Relaxed structures from a DFT study of Al(CH3CH(CH2)CH3)2(iPr-amd) adsorbed on Al/Cu-terminated θ-CuAl2(101)

They can include metastable forms and reference structures, such as a clean host or a free molecule. Learned potentials proposed many of the starting structures, and made any amorphous part.

A slab (Al65C16Cu32H35N2), relaxed in rev-vdW-DF2 with the first 40 atoms held:
150
Lattice="14.366 0 0 -5.9777 13.0633 0 0 0 27.5" pbc="T T F"
Al 4.841 0.175 6
Al 9.481 1.808 6
Al -0.245 3.441 6
Al 4.395 5.074 6
Al 9.035 6.707 6
Al -0.691 8.339 6
Al 3.949 9.972 6
Al 8.589 11.605 6
Cu 0.677 1.055 6.348
Cu 5.317 2.688 6.348
Cu 9.958 4.321 6.348
Cu 0.232 5.954 6.348
Cu 4.872 7.587 6.348
Cu 9.512 9.22 6.348
Cu -0.214 10.852 6.348
Cu 4.426 12.485 6.348
Al 12.49 0.901 6.696
Al 2.764 2.534 6.696
Al 7.404 4.167 6.696
Al -2.322 5.8 6.696
Al 2.318 7.433 6.696
Al 6.958 9.066 6.696
Al -2.768 10.699 6.696
Al 1.872 12.332 6.696
Al 7.045 1.556 7.896
Al 11.685 3.189 7.896
Al 1.959 4.822 7.896
Al 6.599 6.455 7.896
Al -3.127 8.088 7.896
Al 1.513 9.721 7.896
Al 6.153 11.353 7.896
Al -3.573 12.986 7.896
Cu 4.492 1.402 8.244
Cu 9.132 3.035 8.244
Cu -0.594 4.668 8.244
Cu 4.046 6.301 8.244
Cu 8.686 7.934 8.244
Cu -1.04 9.567 8.244
Cu 3.6 11.2 8.244
Cu 8.24 12.833 8.244
Al 10.037 0.646 8.587
Al 0.314 2.276 8.587
Al 4.95 3.911 8.586
Al 9.586 5.542 8.588
Al -0.135 7.177 8.59
Al 4.508 8.807 8.587
Al 9.143 10.441 8.587
Al -0.583 12.074 8.588
Al 12.472 0.85 9.758
Al 2.746 2.485 9.762
Al 7.383 4.12 9.761
Al -2.346 5.755 9.751
Al 2.301 7.38 9.759
Al 6.939 9.017 9.763
Al -2.79 10.653 9.757
Al 1.852 12.286 9.753
Cu 3.637 0.095 10.149
Cu -1.447 3.362 10.144
Cu 3.191 4.996 10.148
Cu 2.748 9.891 10.143
Cu 7.387 11.525 10.149
Cu 8.277 1.732 10.15
Cu 7.83 6.628 10.15
Cu -1.893 8.264 10.153
Al 5.718 1.523 10.503
Al 10.367 3.163 10.514
Al 0.64 4.793 10.51
Al 5.278 6.425 10.507
Al 9.912 8.065 10.506
Al 0.196 9.691 10.512
Al 4.836 11.319 10.506
Al -4.889 12.95 10.507
Al 9.972 0.577 11.633
Al 0.25 2.211 11.633
Al 9.534 5.483 11.641
Al -0.204 7.107 11.65
Al 4.873 3.851 11.65
Al 4.437 8.746 11.652
Al 9.072 10.383 11.659
Al -0.645 12.009 11.651
Cu 7.436 0.348 12.032
Cu 12.085 1.981 12.025
Cu 2.35 3.613 12.033
Cu 6.994 5.246 12.038
Cu -2.743 6.887 12.027
Cu 1.911 8.509 12.026
Cu 6.544 10.144 12.037
Cu -3.18 11.78 12.036
Al 7.362 2.845 12.334
Al 12.09 4.509 12.339
Al 6.958 7.752 12.346
Al -2.781 9.391 12.341
Al 1.916 11.032 12.329
Al 6.519 12.65 12.349
Al 2.774 1.222 12.351
Al 2.323 6.119 12.358
H -0.17 9.222 14.112
H 10.591 2.272 14.544
H 9.197 3.39 14.574
H -0.948 6.82 14.633
H 0.27 3.8 14.702
H 8.85 5.469 14.715
H 12.7 2.238 14.777
H 9.912 7.684 14.885
C -0.398 9.522 15.149
H -0.727 10.576 15.135
C 10.037 2.992 15.163
H -2.381 8.708 15.179
H 0.74 2.231 15.407
H 8.217 7.765 15.443
C 0.12 3.127 15.561
C 13.013 2.753 15.711
C 10.923 4.094 15.655
C 9.158 5.824 15.722
C -1.023 7.119 15.7
C 9.211 7.349 15.666
H 0.548 9.466 15.715
C -1.448 8.598 15.773
N 12.244 3.98 15.854
H 9.61 2.448 16.022
N 10.495 5.315 16.009
H 0.014 7.038 16.093
H 7.108 5.71 16.431
H 0.481 3.642 16.466
H 9.544 7.764 16.632
H 13.373 0.857 16.714
C 8.103 5.343 16.725
Al -2.079 5.751 16.687
H 8.059 4.245 16.771
C 12.803 1.785 16.88
H 11.743 1.518 16.999
C -1.761 9.058 17.199
H -2.051 10.12 17.221
H -2.581 8.477 17.649
H 8.327 5.716 17.735
H 13.148 2.24 17.821
H -0.877 8.936 17.848
H 10.311 4.081 18.468
C -1.696 5.621 18.644
H -0.942 4.81 18.723
H 10.095 6.695 18.785
H -1.146 6.54 18.92
H 11.514 3.203 19.443
C 10.823 4.06 19.443
C 11.57 5.373 19.691
C 10.596 6.551 19.757
H -3.246 7.488 20.002
H 10.063 3.88 20.219
H 9.815 6.39 20.516
H -2.322 5.292 20.69

A slab (Al65C16Cu32H35N2), relaxed in rev-vdW-DF2 with the first 40 atoms held:
150
Lattice="14.366 0 0 -5.9777 13.0633 0 0 0 27.5" pbc="T T F"
Al 4.841 0.175 6
Al 9.481 1.808 6
Al -0.245 3.441 6
Al 4.395 5.074 6
Al 9.035 6.707 6
Al -0.691 8.339 6
Al 3.949 9.972 6
Al 8.589 11.605 6
Cu 0.677 1.055 6.348
Cu 5.317 2.688 6.348
Cu 9.958 4.321 6.348
Cu 0.232 5.954 6.348
Cu 4.872 7.587 6.348
Cu 9.512 9.22 6.348
Cu -0.214 10.852 6.348
Cu 4.426 12.485 6.348
Al 12.49 0.901 6.696
Al 2.764 2.534 6.696
Al 7.404 4.167 6.696
Al -2.322 5.8 6.696
Al 2.318 7.433 6.696
Al 6.958 9.066 6.696
Al -2.768 10.699 6.696
Al 1.872 12.332 6.696
Al 7.045 1.556 7.896
Al 11.685 3.189 7.896
Al 1.959 4.822 7.896
Al 6.599 6.455 7.896
Al -3.127 8.088 7.896
Al 1.513 9.721 7.896
Al 6.153 11.353 7.896
Al -3.573 12.986 7.896
Cu 4.492 1.402 8.244
Cu 9.132 3.035 8.244
Cu -0.594 4.668 8.244
Cu 4.046 6.301 8.244
Cu 8.686 7.934 8.244
Cu -1.04 9.567 8.244
Cu 3.6 11.2 8.244
Cu 8.24 12.833 8.244
Al 10.037 0.646 8.587
Al 0.306 2.277 8.589
Al 4.953 3.912 8.587
Al 9.592 5.542 8.588
Al -0.141 7.175 8.585
Al 4.507 8.812 8.588
Al 9.143 10.443 8.588
Al -0.578 12.072 8.588
Al 2.743 2.485 9.75
Al 2.293 7.396 9.743
Al 12.469 0.854 9.764
Al 7.387 4.118 9.758
Al -2.343 5.751 9.764
Al 6.94 9.018 9.765
Al -2.788 10.646 9.761
Al 1.854 12.285 9.76
Cu 3.636 0.093 10.142
Cu 8.276 1.73 10.146
Cu 7.831 6.628 10.148
Cu -1.896 8.26 10.148
Cu 2.746 9.897 10.148
Cu -1.451 3.362 10.151
Cu 3.195 4.997 10.154
Cu 7.384 11.528 10.15
Al 5.723 1.524 10.515
Al 10.362 3.158 10.508
Al 0.629 4.802 10.506
Al 5.278 6.43 10.512
Al 9.919 8.055 10.51
Al 0.192 9.692 10.504
Al 4.829 11.322 10.505
Al -4.894 12.958 10.508
Al 0.245 2.214 11.648
Al 4.898 3.843 11.637
Al 9.076 10.377 11.643
Al -0.648 12.009 11.635
Al 9.961 0.585 11.651
Al 9.521 5.482 11.652
Al -0.206 7.121 11.655
Al 4.433 8.747 11.655
Cu 7.435 0.35 12.033
Cu 12.078 1.981 12.042
Cu 2.34 3.618 12.019
Cu 6.994 5.247 12.031
Cu -2.736 6.879 12.037
Cu 1.896 8.529 12.032
Cu 6.543 10.145 12.038
Cu -3.181 11.775 12.03
Al 2.777 1.223 12.334
Al 7.426 2.857 12.348
Al 12.036 4.484 12.348
Al 2.336 6.152 12.303
Al 6.488 12.646 12.338
Al 6.967 7.755 12.351
Al -2.76 9.385 12.352
Al 1.883 11.027 12.35
H 3.33 3.918 14.251
H 4.798 5.804 14.259
H 5.224 0.473 14.523
H 4.916 3.267 14.665
H 0.53 4.676 14.652
H -4.85 12.382 14.663
H 14.113 0.429 14.898
H -0.608 2.493 14.956
H -2.768 12.143 14.999
C 4.104 3.915 15.057
C 4.624 5.342 15.261
C 0.668 0.04 15.355
H 6.724 4.772 15.413
H -0.326 12.052 15.413
H -1.022 4.885 15.511
H 2.634 6.23 15.461
C -0.868 13.007 15.483
C -0.012 4.452 15.585
C 1.62 1.149 15.683
N 2.95 0.994 15.823
C -0.081 2.946 15.822
C -2.341 12.773 15.808
N 1.276 2.424 15.888
C 5.976 5.354 15.976
C 3.605 6.226 15.984
H 3.951 7.27 16.05
H 6.361 6.381 16.085
H 5.588 0.553 16.266
H -5.59 12.558 16.27
Al 3.11 2.852 16.426
H 0.512 4.95 16.417
H 12.469 3.022 17.026
H 5.894 4.914 16.983
H 3.431 5.862 17.012
C -0.873 2.622 17.094
H -1.986 11.053 17.097
C -2.5 12.026 17.137
H 13.425 1.538 17.259
H -3.558 11.842 17.373
H 5.779 2.455 17.694
H -0.381 3.071 17.97
H -2.063 12.614 17.959
C 3.138 3.09 18.397
H 2.367 3.846 18.646
H 2.748 2.141 18.822
C 5.564 2.464 18.776
H 4.765 4.453 18.772
H 5.278 1.44 19.071
C 4.446 3.451 19.118
H 6.502 2.712 19.297
C 4.256 3.535 20.637
H 3.471 4.261 20.898
H 3.951 2.555 21.04
H 5.184 3.837 21.149

A slab (Al65C16Cu32H35N2), relaxed in rev-vdW-DF2 with the first 40 atoms held:
150
Lattice="14.366 0 0 -5.9777 13.0633 0 0 0 27.5" pbc="T T F"
Al 4.841 0.175 6
Al 9.481 1.808 6
Al -0.245 3.441 6
Al 4.395 5.074 6
Al 9.035 6.707 6
Al -0.691 8.339 6
Al 3.949 9.972 6
Al 8.589 11.605 6
Cu 0.677 1.055 6.348
Cu 5.317 2.688 6.348
Cu 9.958 4.321 6.348
Cu 0.232 5.954 6.348
Cu 4.872 7.587 6.348
Cu 9.512 9.22 6.348
Cu -0.214 10.852 6.348
Cu 4.426 12.485 6.348
Al 12.49 0.901 6.696
Al 2.764 2.534 6.696
Al 7.404 4.167 6.696
Al -2.322 5.8 6.696
Al 2.318 7.433 6.696
Al 6.958 9.066 6.696
Al -2.768 10.699 6.696
Al 1.872 12.332 6.696
Al 7.045 1.556 7.896
Al 11.685 3.189 7.896
Al 1.959 4.822 7.896
Al 6.599 6.455 7.896
Al -3.127 8.088 7.896
Al 1.513 9.721 7.896
Al 6.153 11.353 7.896
Al -3.573 12.986 7.896
Cu 4.492 1.402 8.244
Cu 9.132 3.035 8.244
Cu -0.594 4.668 8.244
Cu 4.046 6.301 8.244
Cu 8.686 7.934 8.244
Cu -1.04 9.567 8.244
Cu 3.6 11.2 8.244
Cu 8.24 12.833 8.244
Al 10.03 0.643 8.587
Al 0.318 2.281 8.581
Al 4.941 3.911 8.586
Al 9.569 5.556 8.581
Al -0.132 7.175 8.581
Al 4.505 8.799 8.602
Al 9.151 10.448 8.578
Al -0.591 12.072 8.587
Al 12.479 0.87 9.731
Al 7.383 4.113 9.729
Al -2.34 5.752 9.739
Al 2.745 2.48 9.774
Al 2.293 7.379 9.761
Al 6.932 9.054 9.765
Al -2.787 10.65 9.767
Al 1.852 12.275 9.756
Cu 8.263 1.725 10.139
Cu -1.444 3.362 10.142
Cu 3.19 4.994 10.146
Cu -1.889 8.26 10.14
Cu 7.386 11.528 10.135
Cu 3.626 0.092 10.152
Cu 7.822 6.693 10.244
Cu 2.747 9.892 10.155
Al 5.71 1.513 10.503
Al 10.38 3.116 10.492
Al 0.635 4.788 10.507
Al 9.933 8.084 10.502
Al 0.186 9.683 10.496
Al 4.832 11.342 10.484
Al -4.902 12.956 10.514
Al 5.278 6.449 10.553
Al 9.578 5.453 11.5
Al 9.968 0.592 11.62
Al 4.864 3.842 11.644
Al -0.193 7.115 11.645
Al 4.47 8.769 11.644
Al 0.229 2.209 11.664
Al 9.058 10.383 11.663
Al -0.673 11.997 11.658
Cu 7.425 0.323 12.018
Cu 12.076 1.984 12.032
Cu 2.339 3.606 12.04
Cu 6.995 5.19 11.963
Cu -2.709 6.877 12.014
Cu 1.915 8.504 12.03
Cu -3.199 11.775 12.045
Cu 6.519 10.212 12.058
Al 7.354 2.802 12.342
Al 12.066 4.487 12.328
Al 2.314 6.107 12.337
Al -2.738 9.389 12.347
Al 1.819 10.993 12.331
Al 6.561 12.68 12.295
Al 2.751 1.213 12.363
Al 7.148 7.913 12.476
H 9.407 7.059 13.618
H 4.078 11.73 13.777
N 7.496 7.427 14.296
H 8.508 4.784 14.442
C 8.883 6.948 14.59
H 3.442 10.308 14.578
Al 6.008 10.25 14.575
C 4.183 11.125 14.701
H 10.172 5.255 14.84
H 8.502 10.752 14.788
H 10.068 0.872 14.91
H 3.079 7.96 14.933
C 9.112 5.496 15.025
H 1.865 12.697 15.089
H 9.534 8.939 15.194
H 7.562 12.158 15.221
C 6.544 7.417 15.278
N 5.734 8.454 15.411
C 7.643 11.066 15.412
H 6.681 5.298 15.559
C 9.581 7.904 15.557
H 11.525 0.245 15.71
H 10.64 7.621 15.658
C 10.432 0.329 15.799
H 3.603 6.564 15.893
C 3.402 7.644 15.937
C 3.778 12.021 15.891
C 2.256 12.194 15.99
H 8.923 5.334 16.094
C 6.422 6.186 16.144
H 1.745 11.22 16.075
C 4.607 8.469 16.395
H 4.271 9.513 16.366
H 5.407 6.062 16.521
H 2.561 7.803 16.629
H 9.121 7.864 16.557
H -4.21 10.846 16.582
H 10.208 0.947 16.684
H 4.108 11.55 16.838
C 7.988 10.847 16.895
H 1.977 12.804 16.864
H 7.097 6.239 17.012
H -4.888 12.428 17.02
H 7.962 9.76 17.104
C -4.962 11.344 17.213
H 5.955 11.159 17.657
H 6.974 12.612 17.666
C 6.98 11.521 17.828
C 5.008 8.236 17.862
H 5.983 8.695 18.079
H 5.049 7.179 18.152
H -4.696 11.168 18.268
H 4.261 8.723 18.506
H 7.229 11.341 18.885

A slab (Al65C16Cu32H35N2), relaxed in rev-vdW-DF2 with the first 40 atoms held:
150
Lattice="14.366 0 0 -5.9777 13.0633 0 0 0 27.5" pbc="T T F"
Al 4.841 0.175 6
Al 9.481 1.808 6
Al -0.245 3.441 6
Al 4.395 5.074 6
Al 9.035 6.707 6
Al -0.691 8.339 6
Al 3.949 9.972 6
Al 8.589 11.605 6
Cu 0.677 1.055 6.348
Cu 5.317 2.688 6.348
Cu 9.958 4.321 6.348
Cu 0.232 5.954 6.348
Cu 4.872 7.587 6.348
Cu 9.512 9.22 6.348
Cu -0.214 10.852 6.348
Cu 4.426 12.485 6.348
Al 12.49 0.901 6.696
Al 2.764 2.534 6.696
Al 7.404 4.167 6.696
Al -2.322 5.8 6.696
Al 2.318 7.433 6.696
Al 6.958 9.066 6.696
Al -2.768 10.699 6.696
Al 1.872 12.332 6.696
Al 7.045 1.556 7.896
Al 11.685 3.189 7.896
Al 1.959 4.822 7.896
Al 6.599 6.455 7.896
Al -3.127 8.088 7.896
Al 1.513 9.721 7.896
Al 6.153 11.353 7.896
Al -3.573 12.986 7.896
Cu 4.492 1.402 8.244
Cu 9.132 3.035 8.244
Cu -0.594 4.668 8.244
Cu 4.046 6.301 8.244
Cu 8.686 7.934 8.244
Cu -1.04 9.567 8.244
Cu 3.6 11.2 8.244
Cu 8.24 12.833 8.244
Al 10.039 0.642 8.589
Al 0.305 2.277 8.582
Al 4.948 3.909 8.585
Al 9.595 5.545 8.588
Al -0.135 7.177 8.588
Al 4.505 8.81 8.59
Al 9.143 10.442 8.587
Al -0.579 12.075 8.592
Al 2.741 2.486 9.748
Al 7.381 4.129 9.742
Al 12.471 0.853 9.764
Al -2.34 5.753 9.765
Al 2.298 7.387 9.76
Al 6.938 9.018 9.765
Al -2.788 10.647 9.755
Al 1.854 12.28 9.764
Cu 8.28 1.727 10.146
Cu -1.45 3.365 10.149
Cu 3.194 4.996 10.143
Cu 7.832 6.632 10.147
Cu -1.893 8.26 10.15
Cu 2.745 9.895 10.15
Cu 7.383 11.527 10.149
Cu 3.642 0.099 10.156
Al 5.729 1.523 10.518
Al 10.365 3.162 10.505
Al 0.64 4.795 10.508
Al 5.276 6.432 10.51
Al 9.922 8.054 10.508
Al 0.193 9.692 10.509
Al 4.831 11.326 10.511
Al -4.892 12.949 10.504
Al 0.254 2.21 11.613
Al 4.892 3.846 11.643
Al 9.075 10.373 11.641
Al 9.979 0.588 11.653
Al 9.516 5.48 11.654
Al -0.202 7.113 11.654
Al 4.435 8.751 11.655
Al -0.646 12.011 11.656
Cu 7.451 0.351 12.044
Cu 12.085 1.983 12.037
Cu 2.36 3.614 12.021
Cu 6.983 5.262 12.031
Cu -2.736 6.879 12.037
Cu 1.904 8.512 12.037
Cu 6.543 10.149 12.039
Cu -3.185 11.774 12.021
Al 2.762 1.227 12.35
Al 7.47 2.894 12.299
Al 2.341 6.125 12.334
Al -2.757 9.386 12.347
Al 12.036 4.486 12.35
Al 6.967 7.76 12.354
Al 1.876 11.013 12.352
Al 6.519 12.653 12.353
H 4.783 1.52 14.218
H 6.977 0.582 14.382
H 0.172 0.584 14.636
H 0.692 4.2 14.646
H -3.993 11.919 14.718
H -1.389 12.895 14.698
H -0.276 2.712 14.809
H 4.805 4.59 14.788
C 4.942 0.817 15.069
H 6.771 2.898 15.295
C 0.446 3.364 15.318
H 2.432 5.134 15.313
H 8.809 11.282 15.287
C 6.447 0.736 15.358
C -4.752 11.998 15.513
C 0.674 0.355 15.602
C 1.688 2.618 15.703
N 1.786 1.279 15.794
C 4.513 4.968 15.781
H 4.678 6.056 15.796
H 0.461 11.661 15.792
C 6.997 2.036 15.945
N 2.856 3.198 16
H 8.091 1.988 16.073
C 3.055 4.637 16.083
H -0.043 3.786 16.21
C 0.829 12.601 16.234
Al 3.627 1.446 16.439
H 1.921 12.514 16.355
H 5.178 4.511 16.531
H -4.288 11.703 16.467
H 7.196 12.801 16.534
C 13.992 0.451 16.718
H 13.553 1.456 16.786
H 6.552 2.239 16.935
H 0.384 12.697 17.236
H -2.084 11.63 17.39
C 2.64 5.176 17.458
H 2.766 6.268 17.502
H 0.084 0.211 17.689
H 1.588 4.943 17.679
H 3.261 4.723 18.246
C 3.798 1.168 18.4
C -2.107 11.688 18.491
H 4.862 1.21 18.71
H -3.864 12.905 18.655
H -1.061 11.668 18.84
H 3.324 2.047 18.88
H -2.601 10.779 18.867
C -2.81 12.954 18.989
C -2.822 12.978 20.521
H 2.613 0.794 20.899
H -3.297 12.077 20.94
H -1.792 13.029 20.911

A slab (Al65C16Cu32H35N2), relaxed in rev-vdW-DF2 with the first 40 atoms held:
150
Lattice="14.366 0 0 -5.9777 13.0633 0 0 0 27.5" pbc="T T F"
Al 4.841 0.175 6
Al 9.481 1.808 6
Al -0.245 3.441 6
Al 4.395 5.074 6
Al 9.035 6.707 6
Al -0.691 8.339 6
Al 3.949 9.972 6
Al 8.589 11.605 6
Cu 0.677 1.055 6.348
Cu 5.317 2.688 6.348
Cu 9.958 4.321 6.348
Cu 0.232 5.954 6.348
Cu 4.872 7.587 6.348
Cu 9.512 9.22 6.348
Cu -0.214 10.852 6.348
Cu 4.426 12.485 6.348
Al 12.49 0.901 6.696
Al 2.764 2.534 6.696
Al 7.404 4.167 6.696
Al -2.322 5.8 6.696
Al 2.318 7.433 6.696
Al 6.958 9.066 6.696
Al -2.768 10.699 6.696
Al 1.872 12.332 6.696
Al 7.045 1.556 7.896
Al 11.685 3.189 7.896
Al 1.959 4.822 7.896
Al 6.599 6.455 7.896
Al -3.127 8.088 7.896
Al 1.513 9.721 7.896
Al 6.153 11.353 7.896
Al -3.573 12.986 7.896
Cu 4.492 1.402 8.244
Cu 9.132 3.035 8.244
Cu -0.594 4.668 8.244
Cu 4.046 6.301 8.244
Cu 8.686 7.934 8.244
Cu -1.04 9.567 8.244
Cu 3.6 11.2 8.244
Cu 8.24 12.833 8.244
Al 10.04 0.647 8.589
Al 0.316 2.278 8.584
Al 4.948 3.91 8.59
Al 9.588 5.542 8.578
Al -0.126 7.175 8.579
Al 4.513 8.805 8.594
Al 9.143 10.447 8.571
Al -0.589 12.075 8.587
Al -2.337 5.74 9.742
Al 12.485 0.845 9.754
Al 2.746 2.483 9.769
Al 7.379 4.123 9.77
Al 2.302 7.39 9.755
Al 6.942 9.01 9.807
Al -2.794 10.652 9.751
Al 1.847 12.291 9.751
Cu 8.277 1.73 10.147
Cu -1.443 3.35 10.148
Cu -1.885 8.254 10.13
Cu 7.389 11.504 10.149
Cu 3.631 0.096 10.151
Cu 3.197 5.003 10.151
Cu 7.841 6.646 10.179
Cu 2.738 9.907 10.15
Al 5.726 1.525 10.508
Al 10.383 3.114 10.503
Al 0.634 4.783 10.503
Al 9.941 8.056 10.499
Al 0.183 9.698 10.497
Al 4.852 11.309 10.494
Al -4.903 12.95 10.516
Al 5.305 6.463 10.567
Al 9.968 0.562 11.639
Al 4.903 3.862 11.609
Al 9.541 5.441 11.568
Al -0.201 7.12 11.641
Al 4.47 8.767 11.579
Al 0.244 2.212 11.66
Al 9.084 10.359 11.651
Al -0.665 12.015 11.661
Cu 7.43 0.355 12.032
Cu 12.089 1.949 12.039
Cu 2.358 3.61 12.031
Cu 7.007 5.297 12.036
Cu -2.713 6.864 12.003
Cu 1.907 8.517 12.026
Cu -3.192 11.778 12.04
Cu 6.586 10.104 12.073
Al 7.405 2.876 12.348
Al 12.057 4.468 12.325
Al 2.274 6.114 12.319
Al -2.684 9.403 12.3
Al 1.835 11.018 12.324
Al 6.522 12.61 12.324
Al 2.758 1.214 12.361
Al 7.033 7.768 12.934
H 10.049 7.135 13.841
H 3.946 11.342 13.905
H 5.145 5.575 14.13
H 4.037 7.79 14.443
Al 6.038 10.089 14.544
N 8.183 7.513 14.567
H 3.469 9.874 14.734
H 9.115 5.016 14.809
C 9.582 7.144 14.846
N 6.038 8.028 14.834
C 4.152 10.74 14.816
H 8.494 10.721 14.794
H 9.872 0.464 15.044
C 4.747 5.894 15.107
H 3.725 5.496 15.202
C 4.727 7.417 15.222
H -4.142 9.191 15.229
H 10.776 5.409 15.311
H 7.432 12.014 15.283
H 1.765 12.134 15.332
C 9.724 5.722 15.395
C 7.213 7.589 15.441
C 7.624 10.93 15.446
H -2.937 7.939 15.607
C 10.357 8.184 15.654
H 5.422 13.012 15.791
H 5.358 5.421 15.891
C 4.329 13.014 15.919
C 3.758 11.598 16.036
C 2.235 11.659 16.21
H 1.804 10.65 16.315
H 9.434 5.639 16.452
H 3.075 7.666 16.585
C 4.159 7.858 16.577
H -4.274 11.439 16.564
H 10.066 8.214 16.714
H 10.07 0.553 16.811
H 4.306 8.931 16.759
C 7.296 7.256 16.9
C 8.05 10.734 16.91
H 8.377 9.688 17.037
H 4.173 11.143 16.955
H 6.872 6.256 17.083
H 1.955 12.246 17.1
H -5.389 12.688 17.157
H 8.329 7.254 17.255
C -5.114 11.624 17.251
H 4.595 7.294 17.414
H 6.717 7.979 17.486
H 6.061 10.303 17.721
H 6.531 12.012 17.811
C 6.91 10.981 17.9
H -4.76 11.455 18.281
H 7.243 10.835 18.94

A slab (Al65C16Cu32H35N2), relaxed in rev-vdW-DF2 with the first 40 atoms held:
150
Lattice="14.366 0 0 -5.9777 13.0633 0 0 0 27.5" pbc="T T F"
Al 4.841 0.175 6
Al 9.481 1.808 6
Al -0.245 3.441 6
Al 4.395 5.074 6
Al 9.035 6.707 6
Al -0.691 8.339 6
Al 3.949 9.972 6
Al 8.589 11.605 6
Cu 0.677 1.055 6.348
Cu 5.317 2.688 6.348
Cu 9.958 4.321 6.348
Cu 0.232 5.954 6.348
Cu 4.872 7.587 6.348
Cu 9.512 9.22 6.348
Cu -0.214 10.852 6.348
Cu 4.426 12.485 6.348
Al 12.49 0.901 6.696
Al 2.764 2.534 6.696
Al 7.404 4.167 6.696
Al -2.322 5.8 6.696
Al 2.318 7.433 6.696
Al 6.958 9.066 6.696
Al -2.768 10.699 6.696
Al 1.872 12.332 6.696
Al 7.045 1.556 7.896
Al 11.685 3.189 7.896
Al 1.959 4.822 7.896
Al 6.599 6.455 7.896
Al -3.127 8.088 7.896
Al 1.513 9.721 7.896
Al 6.153 11.353 7.896
Al -3.573 12.986 7.896
Cu 4.492 1.402 8.244
Cu 9.132 3.035 8.244
Cu -0.594 4.668 8.244
Cu 4.046 6.301 8.244
Cu 8.686 7.934 8.244
Cu -1.04 9.567 8.244
Cu 3.6 11.2 8.244
Cu 8.24 12.833 8.244
Al 10.043 0.649 8.59
Al 0.313 2.278 8.585
Al 4.947 3.911 8.588
Al 9.585 5.542 8.583
Al -0.128 7.175 8.576
Al 4.522 8.806 8.6
Al 9.135 10.448 8.57
Al -0.586 12.075 8.584
Al -2.337 5.739 9.746
Al 2.301 7.389 9.749
Al -2.796 10.653 9.737
Al 1.848 12.297 9.746
Al 12.486 0.848 9.76
Al 2.744 2.487 9.761
Al 7.38 4.122 9.766
Al 6.95 9.016 9.832
Cu 3.634 0.098 10.142
Cu 8.277 1.732 10.147
Cu -1.886 8.252 10.127
Cu -1.444 3.352 10.151
Cu 3.196 5.004 10.151
Cu 7.839 6.649 10.189
Cu 2.738 9.912 10.152
Cu 7.386 11.514 10.157
Al 5.726 1.525 10.505
Al 10.382 3.121 10.502
Al 0.631 4.783 10.503
Al 9.944 8.048 10.498
Al 0.178 9.7 10.493
Al 4.852 11.321 10.492
Al -4.902 12.956 10.517
Al 5.302 6.459 10.568
Al 9.963 0.574 11.642
Al 4.898 3.856 11.608
Al 9.536 5.443 11.584
Al -0.204 7.12 11.641
Al 4.476 8.774 11.557
Al 9.096 10.356 11.624
Al 0.247 2.211 11.663
Al -0.665 12.016 11.658
Cu 7.426 0.356 12.03
Cu 12.089 1.954 12.043
Cu 2.354 3.613 12.03
Cu 7.001 5.285 12.029
Cu -2.713 6.865 12.006
Cu 1.902 8.515 12.012
Cu -3.183 11.779 12.022
Cu 6.597 10.131 12.098
Al 2.791 1.227 12.339
Al 7.405 2.872 12.35
Al 12.052 4.469 12.333
Al 2.266 6.113 12.319
Al -2.667 9.409 12.288
Al 1.827 11.02 12.313
Al 6.495 12.614 12.345
Al 6.976 7.771 12.907
H 10.024 7.257 13.841
H 3.8 11.325 13.832
H 5.14 5.51 14.144
H -5.331 11.776 14.249
H 3.972 7.696 14.4
N 8.131 7.558 14.536
Al 5.921 10.106 14.514
H 3.358 9.792 14.57
C 3.998 10.682 14.716
C 9.546 7.292 14.84
N 5.97 8.007 14.76
H 9.22 5.141 14.898
H 0.928 0.29 15.018
H 9.232 0.318 15.025
C 4.759 5.847 15.121
H -4.289 9.389 15.084
H 6.926 12.816 15.14
C 4.683 7.371 15.182
C -5.37 12.316 15.21
H 3.758 5.412 15.263
H 10.836 5.664 15.423
C 7.155 7.651 15.402
H 1.449 11.633 15.444
C 9.765 5.912 15.465
H 10.89 0.075 15.618
H -3.044 8.235 15.611
C 10.239 8.428 15.594
C 7.601 12.261 15.83
C 3.853 12.948 15.845
H 5.416 5.431 15.901
H -4.628 11.85 15.881
C 7.115 10.803 15.967
C 3.553 11.451 15.979
H 7.987 10.157 16.165
C 2.062 11.24 16.273
H 1.823 10.171 16.387
H 9.448 5.86 16.516
C 4.118 7.839 16.53
H 3.038 7.63 16.553
H 9.899 8.529 16.635
H 4.25 8.918 16.684
H 9.578 0.428 16.769
C 7.247 7.455 16.884
H 6.472 10.718 16.868
H 4.118 11.077 16.857
H 13.889 0.993 17.044
H 6.791 6.495 17.169
H 8.283 7.456 17.229
H 1.755 11.761 17.195
C 7.58 13.012 17.165
H 4.571 7.307 17.378
H 6.698 8.254 17.398
H 6.569 13.023 17.6
H 8.253 12.522 17.888
